First-principles data

| crystal | functional | length of the reacting Nb–I bond in the first reactant [Å] | Mayer's bond order for the reacting niobium-iodine bond in the first-listed reactant | Nb Hirshfeld charge (first reactant) [e] |
|---|---|---|---|---|
| abstraction reaction NbI5 + SiH3 → NbI4 + SiH3I in the gas phase | ωB97X-D3(BJ) | 2.60 | 1.27 | 0.46 |